At the r2SCAN+rVV10 level, Ga(OH)3 (R3c) shows a volumetric mass density of 3.92 g/cm³ and an energy of cohesion of 4.11 eV atom⁻¹. Experimentally, Ga(OH)3 (söhngeite, Im-3) has a density of 3.84 g/cm³ (measured specific gravity). According to PBE, Ag2Mn3O8 (C2/m) has an E_form of -1.2 eV atom⁻¹. At the r2SCAN+U level, Li17Mn7O22(SeO3) (Cm) (remark: the magnetic order is undecided) shows a largest site-resolved magnetic moment of 2.63 μ_B and a μ0M of 0.55 T. At the G₀W₀@r2SCAN level, Si5As3H (C2/m) shows an offset of the lowest direct bandgap above the fundamental bandgap in one-shot GW before excitonic corrections of 0.03 eV.